Calculated properties

Within GLLB-SC, Cs2NaBiI6 (space group Fm-3m) is found to have a calculated band gap of 4.02 eV.
Within DFT (PBEsol), high quartz (silicon(IV) oxide) (+2.4% biaxial strain in the (0001) plane) is found to have a calculated band gap of 5.58 eV. In the lab, unstrained SiO2 (quartz, P3121) shows a band gap of 9.0 eV (approximate).
Within BLYP, Co5Pd (space group R32) (-2% uniaxial strain along [1-100]) is found to have a calculated band gap of 0.00 eV.
Within GW (G0W0 from PBEsol), HfZr3O8 (space group P2) is found to have a calculated band gap of 6.10 eV.
Sn4SSeTe2 (space group P2/m) (+3% biaxial strain in the (001) plane) was studied in DFT (PBEsol), where its calculated band gap equals 0.00 eV.
Within HSE06@PBE, TlReS4 (space group I4_1/amd) is found to have a calculated band gap of 1.54 eV.
Within DFT (r2SCAN), GeCTe4 (space group C2) (at 1 GPa) is found to have a calculated band gap of 0.22 eV.
mullite-type Bi2Al4O9 (+1% biaxial strain in the (001) plane) was studied in PBE0@PBE, where its calculated band gap equals 4.78 eV.
Within DFT (PBE), a two-dimensional crystal of boron nitride is found to have a calculated band gap of 4.67 eV.
Within revPBE, GeSi2O6 (space group C222) (+2% uniaxial strain along [010]) is found to have a calculated band gap of 4.75 eV.
Within HSE06@PBE, Sn4SSe7 (space group Pm) is found to have a calculated band gap of 1.30 eV.
Within AM05, rhombohedral elemental antimony is found to have a calculated band gap of 0.00 eV. In experiments on Sb (amorphous), the band gap is 0.1 eV.